double perovskite RuLa2NaO6 / r²SCAN / shear modulus 55.4 GPa / Young's modulus E 143 GPa / Poisson's ratio 0.29 / theoretical density 6.20 g/cc / bulk modulus −V(∂P/∂V) 115 GPa / universal anisotropy factor A_U 0.35
tetragonal Bi2PtFeZr2 (space group I-42d, #122) / r²SCAN / V_zz(Zr) 0.55 ×10²¹ V/m² / Zr-site field-gradient asymmetry parameter 0.41 / absolute value of the nuclear quadrupole coupling constant of zirconium 2.34 MHz / highest-frequency Zr NQR line 0.682 MHz / V_zz(Fe) 0.45 ×10²¹ V/m² / Fe-site field-gradient asymmetry parameter 0.00
triclinic C17H21NO (space group P-1, #2) / r2SCAN+rVV10 / nearest-neighbour bond length d(C–H) 1.08 Å / nearest-neighbour bond length d(C–O) 1.23 Å / nearest-neighbour bond length d(C–N) 1.36 Å / shortest C–C distance 1.38 Å
tetragonal Ga5CrHf (space group P4/mmm, #123) / r²SCAN / nearest-neighbour bond length d(Cr–Ga) 2.52 Å / nearest-neighbour bond length d(Hf–Ga) 2.86 Å
La6BiAs5 (space group C2/m) / r2SCAN+rVV10 / La 5d PDOS per atom integrated over occupied states 1.9 / La 4f PDOS per atom integrated over occupied states 0.2 / band center ε_4f − E_F of occupied La states -1.19 eV / Bi 6s PDOS per atom integrated over occupied states 1.6 / band center ε_6s − E_F of occupied Bi states -9.96 eV / Bi 6p PDOS per atom integrated over occupied states 3.8
tetragonal In2Pd2HfScLi2 (space group P-4m2, #115) / r²SCAN / nearest-neighbour bond length d(Hf–Pd) 2.79 Å / nearest-neighbour bond length d(Pd–In) 2.79 Å / nearest-neighbour bond length d(Li–In) 2.81 Å / nearest-neighbour bond length d(Li–Sc) 2.81 Å
Ag5Cl2F5 (space group P-1) / HSE06 / max abs(m) in Ag atomic spheres 0.43 μ_B / max abs(m) in F atomic spheres 0.15 μ_B
monoclinic PuTl2RbF6 (space group P2_1/c, #14) / r²SCAN / calculated min. direct gap 1.02 eV / calculated E_g (with SOC) 0.45 eV